Crystal; Space group; Functional; Temperature derivative of thermal pressure in the a direction at 300 K [MPa/K]; ∂P_b/∂T at constant strain at 300 K [MPa/K]; Thermal pressure coefficient along the c axis at 300 K [MPa/K]
9R-BaMnO3; -; r2SCAN+U; 3.9; 3.9; 3.5
C40 TaGe2; -; r2SCAN; 4.4; 4.4; 5.1
TiTaO4; I41md; r2SCAN+U; 2.0; 2.0; 2.7
Ti6C2N; P42/mnm; r2SCAN; 3.1; 3.1; 3.4
NiAs-type TiSb; -; r2SCAN; 2.3; 2.3; 3.0
MgZnS2; P-4m2; r2SCAN; 1.3; 1.3; 1.2
tetragonal In2S3; -; r2SCAN; 1.6; 1.6; 1.5
langasite-type Ca3Al3NbSi2O14; -; r2SCAN; 2.5; 2.5; 2.8
1T-HfS2; P-3m1; r2SCAN+rVV10; 1.7; 1.7; 0.80
CaSnO3; Pnma; r2SCAN; 3.0; 4.1; 4.3
LaPdIn; P-62m; r2SCAN; 3.4; 3.4; 3.3
CoGe2; Cmce; r2SCAN; 5.6; 5.2; 5.1
BaY2ZnO5; Pnma; r2SCAN; 4.8; 4.8; 4.0
ZrS; P4/nmm; r2SCAN; 6.2; 6.2; 2.6
primitive tetragonal YRh4B4; -; r2SCAN; 6.0; 6.0; 5.1
tetragonal Nb5Ge3; -; r2SCAN; 4.1; 4.1; 4.5